First-principles data

crystal; case; theory; remark; E_des of the etch product [eV]
β-ZrF4(-111); reaction Zr(OCH3)2* + 2 F* → Zr vacancy + ZrF2(OCH3)2(g) at a top Zr atom (originally bonded to 6 F), 1.80 nm² cell; HSE06-D3(BJ)//r2SCAN+rVV10; not checked against measurements; 2.80